According to r2SCAN and PBEsol+U, IrLa2O5 in I4/m has a highest polar LO phonon frequency of 678 cm^-1.
According to DFT (r2SCAN), Re2SrBa3O9 in P63/m has a shortest Re–O bond length of 1.89 angstrom, a shortest Sr–O bond length of 2.42 angstrom and a shortest Ba–O bond length of 2.74 angstrom.